DFT results

non-crystalline SiO2 with 4.1 surface OH groups per square nanometer, WF6 adsorbed on a full inhibitor layer of (dimethylamino)trimethylsilane (bound by SiMe3(NMe2) + H* → SiC3H9* + C2H7N; 2.8 per nm²), 1.45 nm² cell / transition-state theory on optB88-vdW//r2SCAN+rVV10 (remark: not checked against measurements; one patch of a glass that a learned potential made; the slab has a lower form; with estimated vibrations) / log10 of the rate constant of molecular desorption in s⁻¹ (250 °C) 12.7
W(110) (clean surface), tricarbonyl(trimethylenemethane)ruthenium adsorbed on a full inhibitor layer of (dimethylamino)trimethylsilane (bound by SiMe3(NMe2) → SiC5H14N* + ½ H2; 2.0 per nm²), 1.48 nm² cell / transition-state theory on optB88-vdW//r2SCAN+rVV10 (remark: not checked against measurements; it binds more strongly between the inhibitors; with estimated vibrations) / log10 of the rate constant of molecular desorption in s⁻¹ (150 °C) 12.7
Ru(0001) (clean surface), trichloro(cyclopentadienyl)hafnium adsorbed on a full inhibitor layer of bis(dimethylamino)dimethylsilane (bound by SiMe2(NMe2)2 → SiC6H17N2* + ½ H2; 1.9 per nm²), 1.57 nm² cell / transition-state theory on r2SCAN+rVV10 (remark: not checked against measurements; with estimated vibrations) / log10 of the rate constant of molecular desorption in s⁻¹ (150 °C) 12.0
clean TiSi2(001) with the C54 structure, tetrakis(dimethylamido)hafnium adsorbed on a full inhibitor layer of butylphosphonic acid (bound by BuPO3H2 → PC4H10O3* + H*; 3.8 per nm²), 1.57 nm² cell / transition-state theory on rev-vdW-DF2//r2SCAN+rVV10 (remark: not checked against measurements; the slab has a lower form; with estimated vibrations) / log10 of the rate constant of molecular desorption in s⁻¹ (150 °C) 11.7
non-crystalline Ta2O5 with 4.7 surface OH groups per square nanometer, MoO2Cl2 adsorbed on a full inhibitor layer of (dimethylamino)trimethylsilane (bound by SiMe3(NMe2) + H* → SiC3H9* + C2H7N; 3.9 per nm²), 1.27 nm² cell / transition-state theory on optB88-vdW//r2SCAN+rVV10 (remark: not checked against measurements; one patch of a glass that a learned potential made; the slab has a lower form; with estimated vibrations) / log10 of the rate constant of molecular desorption in s⁻¹ (250 °C) 12.7
amorphous Si3N4 with 4.3 NH2 and 4.3 NH per nm², HfCl4 adsorbed on a full inhibitor layer of pivalic acid (bound by tBuCOOH + NH2* → C5H9O2* + NH3; 3.4 per nm²), 1.16 nm² cell / transition-state theory on ωB97M-V//r2SCAN+rVV10 (remark: not checked against measurements; one patch of a glass that a learned potential made; the slab has a lower form; with estimated vibrations) / log10 of the rate constant of molecular desorption in s⁻¹ (150 °C) 12.6
Si(100)-(2×1), with one H on each dimer atom, tetrakis(dimethylamido)hafnium adsorbed on a full inhibitor layer of butylphosphonic acid (bound by BuPO3H2 + H* → PC4H10O3* + H2; 5.1 per nm²), less one molecule per cell,, 1.18 nm² cell / transition-state theory on r2SCAN+rVV10 (remark: not checked against measurements; with estimated vibrations) / log10 of the rate constant of molecular desorption in s⁻¹ (150 °C) 12.4
Mo(110) (clean surface), tetrakis(dimethylamido)hafnium adsorbed on a full inhibitor layer of acetylacetone (enol) (bound by Hacac → C5H7O2* + ½ H2; 3.3 per nm²), less one molecule per cell,, 1.54 nm² cell / transition-state theory on rev-vdW-DF2//r2SCAN+rVV10 (remark: not checked against measurements; with estimated vibrations) / log10 of the rate constant of molecular desorption in s⁻¹ (150 °C) 12.6
bare TiN(100), bis(ethylbenzene)molybdenum adsorbed on a full inhibitor layer of trimethoxy(propyl)silane (bound by Si(nPr)(OMe)3 → SiC5H13O2* + CH3O*; 1.7 per nm²), 1.78 nm² cell / transition-state theory on optB88-vdW//r2SCAN+rVV10 (remark: not checked against measurements; with estimated vibrations) / log10 of the rate constant of molecular desorption in s⁻¹ (150 °C) 9.7 / log10 of the rate constant of molecular desorption in s⁻¹ (250 °C) 11.4 / log10 of the rate constant of molecular desorption in s⁻¹ (350 °C) 12.5
Cu(111) (clean surface), bis(ethylcyclopentadienyl)ruthenium adsorbed on a full inhibitor layer of acetylacetone (enol) (bound by Hacac → C5H7O2* + ½ H2; 2.7 per nm²), 1.48 nm² cell / transition-state theory on rev-vdW-DF2//r2SCAN+rVV10 (remark: not checked against measurements; with estimated vibrations) / log10 of the rate constant of molecular desorption in s⁻¹ (150 °C) 12.3
wurtzite CoO(0001) with 5.7 bridging OH per nm² (a model of cobalt's native oxide), bis(ethylcyclopentadienyl)ruthenium adsorbed on a full inhibitor layer of acetic acid (bound by AcOH + OH* → C2H3O2* + H2O; 5.7 per nm²), 1.40 nm² cell / transition-state theory on HSE06-D3(BJ)//r2SCAN+rVV10 (remark: not checked against measurements; with estimated vibrations) / log10 of the rate constant of molecular desorption in s⁻¹ (150 °C) 11.9
non-crystalline Al2O3 with 7.2 surface OH groups per square nanometer, MoCl5 adsorbed on a full inhibitor layer of methanesulfonic acid (bound by MeSO3H + OH* → CH3SO3* + H2O; 3.6 per nm²), 1.11 nm² cell / transition-state theory on rev-vdW-DF2//r2SCAN+rVV10 (remark: not checked against measurements; one patch of a glass that a learned potential made; the slab has a lower form; with estimated vibrations) / log10 of the rate constant of molecular desorption in s⁻¹ (250 °C) 12.1
non-crystalline TiO2 with 4.1 surface OH groups per square nanometer, H2 adsorbed on a full inhibitor layer of (dimethylamino)trimethylsilane (bound by SiMe3(NMe2) + H* → SiC3H9* + C2H7N; 3.4 per nm²), 1.46 nm² cell / transition-state theory on optB88-vdW//r2SCAN+rVV10 (remark: r2SCAN+rVV10 missed its lab check on layers' densities and losses; one patch of a glass that a learned potential made) / log10 of the rate constant of molecular desorption in s⁻¹ (150 °C) 12.9 / log10 of the rate constant of molecular desorption in s⁻¹ (250 °C) 13.0 / log10 of the rate constant of molecular desorption in s⁻¹ (350 °C) 13.0 / log10 of the rate constant of molecular desorption in s⁻¹ (450 °C) 13.1
Co(0001) (clean surface), HfCl4 adsorbed on a full inhibitor layer of butanal (bound by butanal → C4H7O* + ½ H2; 6.1 per nm²), 1.47 nm² cell / transition-state theory on optB88-vdW//r2SCAN+rVV10 (remark: not checked against measurements; with estimated vibrations) / log10 of the rate constant of molecular desorption in s⁻¹ (150 °C) 12.2
non-crystalline HfO2 with 6.7 surface OH groups per square nanometer, HfI4 adsorbed on a full inhibitor layer of aniline (bound by aniline + OH* → C6H6N* + H2O; 4.2 per nm²), 1.19 nm² cell / transition-state theory on optB88-vdW//r2SCAN+rVV10 (remark: not checked against measurements; one patch of a glass that a learned potential made; with estimated vibrations) / log10 of the rate constant of molecular desorption in s⁻¹ (150 °C) 10.4 / log10 of the rate constant of molecular desorption in s⁻¹ (250 °C) 11.8 / log10 of the rate constant of molecular desorption in s⁻¹ (350 °C) 12.8
amorphous Si2N2O with 1.7 NH2, 3.4 OH and 3.4 NH per nm², Si3H8 adsorbed, 1.18 nm² cell / transition-state theory on rev-vdW-DF2//r2SCAN+rVV10 (remark: not checked against measurements; one patch of a glass that a learned potential made; the slab has a lower form) / log10 of the rate constant of molecular desorption in s⁻¹ (150 °C) 12.4
Cu2O(100) with 5.6 bridging OH per nm² (a model of copper's native oxide), HfCl4 adsorbed on a full inhibitor layer of butylphosphonic acid (bound by BuPO3H2 + OH* → PC4H10O3* + H2O; 5.6 per nm²), 1.43 nm² cell / transition-state theory on optB88-vdW//r2SCAN+rVV10 (remark: not checked against measurements; with estimated vibrations) / log10 of the rate constant of molecular desorption in s⁻¹ (150 °C) 12.8
H-passivated 4H-SiC(0001) with one H atom per top-layer Si, (dimethylamino)trimethylsilane adsorbed, 0.98 nm² cell / transition-state theory on r2SCAN+rVV10 (remark: not checked against measurements; on the hexagonally stacked one of this polytype's two terraces) / log10 of the rate constant of molecular desorption in s⁻¹ (150 °C) 12.9